First-principles data

Calculations on LiK₂F₃ (No. 15) with HSEsol (remark: doubtful: it includes the strain energy of another functional's geometry) yield an energy of mixing from KF and LiF in the Fm-3m structure of 117.0 meV/atom.